At the DD-PBE0 on HSE06 geometries level, N at the O position neighboring F at the O position (N_{O}–F_{O}) in ferroelectric orthorhombic hafnia (charge +1, spin 1/2, on the O site with 3 Hf at a mean 2.10 Å and the O site with 3 Hf at a mean 2.10 Å, about C1 symmetry, nucleus: Hf with 6 O at 2.03 to 2.28 Å and 1 N at 2.20 Å, 2.2 Å from the atom with the most spin) (remark: the electron may be partly the host's own; the isotropic part lacks core polarization) shows a ¹⁷⁷Hf Fermi contact hyperfine interaction of -19.8 MHz and a dipolar ¹⁷⁷Hf hyperfine coupling constant T (A∥ = a_iso + 2T) of -0.43 MHz.